First-principles data

Formula & Symmetry & System & Functional & Remark & Result \\
\hline
Hf2N2S & P-3m1 & - & PET-OMat-S+D3(BJ) (machine-learned potential) & without LO-TO splitting & maximum zone-center phonon frequency (no LO-TO splitting) 625 1/cm \\
monoclinic Ba2CrP2O9 & P2_1/m & - & r2SCAN & - & computed band gap on the k-point mesh, which may exceed the true gap (0 if below 0.1 eV) 0.00 eV \\
rhombohedral Al2InGaS6 & R3 & - & PBE & - & mean atomic volume 19 Å^3/atom \\
monoclinic InCu7O4 & P2/m & - & SevenNet-l3i5 (machine-learned potential) & - & K_0 64 GPa \\
monoclinic YScAl2O6 & P2_1/c & under an applied pressure of 5 GPa & PBEsol & - & directional harmonic mean hole mass ⟨1/m_h*⟩⁻¹ 1.130 m0 \\
hexagonal VTaNb2N4 & P-6m2 & P-6m2 configuration, 9% heteroatomic pairs & WC & doubtful: it includes the strain energy of another functional's geometry & energy relative to the P3m1 ordering with 9% unlike pairs -0.086 meV per atom \\
hexagonal TaSiC2 & P6_3mc & - & r2SCAN & - & ΔE_f -0.1 eV atom⁻¹ \\
orthorhombic TiZr2S6 & Immm & - & MACE-MPA-0 (machine-learned potential) & doubtful: it relaxed to a cell whose proportions differ from the given one's by over 8%; without LO-TO splitting & maximum zone-center phonon frequency (no LO-TO splitting) 270 1/cm \\